First-principles data

Fe₂Co₃ (I4/mmm), neutral iron-on-cobalt antisite defect (Fe(Co)) (8-fold site), iron-rich, 25 atoms/cell / HSE (remark: doubtful: it includes the strain energy of another functional's geometry) / formation enthalpy: 0.38 eV
Ta₂NbVO₁₀ (Amm2), neutral native vanadium interstitial, 28-atom supercell, elemental reference states / r²SCAN / formation enthalpy: -2.02 eV
Rb₂AgBr₃ (Pnma), neutral bromine vacancy (V(Br)) (site 2 of 3), 48-atom supercell, elemental reference states / HSE (remark: doubtful: it includes the strain energy of another functional's geometry) / formation enthalpy: 4.21 eV
Ti4TaV3C4 (R3m), neutral C vacancy (next to 3 Ti and 3 V), 24-atom cell, from the pure elements / r2SCAN+SOC (remark: doubtful: it includes the strain energy of another functional's geometry) / formation enthalpy: 2.67 eV